Simulation summary

r²SCAN predicts that substitutional Ga on an Hf site near the amorphous HfO2/amorphous InGa3Zn2O8 interface (6.1 Å deep in the a-HfO2 layer measured from interface 1, bonded to 7 O) (remark: one site in one model; shallow levels aren't counted; a charge that is stable in HSE06 wasn't tried in r2SCAN) has a stable charge state at the VBM of amorphous InGa3Zn2O8 of 0.00 e and a stable charge q with the Fermi energy at the amorphous InGa3Zn2O8 conduction-band edge of -1 e.
HSE06 gives near-interfacial O_i defect in an a-Al2O3/a-InGa3Zn2O8 stack (interface 1, 0.2 Å into a-Al2O3, bonds to 1 Ga + 1 O (q = +1) and to 2 Ga + 1 Zn (q = -2)) (remark: one site in one model; shallow levels aren't counted; its depth differs with its charge) a stable charge state at the VBM of amorphous InGa3Zn2O8 of 1 e and a stable charge q with the Fermi energy at the amorphous InGa3Zn2O8 conduction-band edge of -2 e.